## amorphous InGaZnO4, O atom (bonded to 1 In and 3 Ga; to 1 In and 2 Ga without the defect; 2.72 Å from the defect) at interstitial H (charge -1; as H on metal; nearest metals Ga at 1.7 Å, Zn at 1.8 Å, Ga at 2.9 Å, Zn at 2.9 Å and Ga at 3.2 Å)
HSE06 on r2SCAN geometries results
remark: such values missed their lab check; a learned potential made the glass; usually not the lowest form at this charge
oxygen-17 quadrupolar coupling C_Q: -1.42 MHz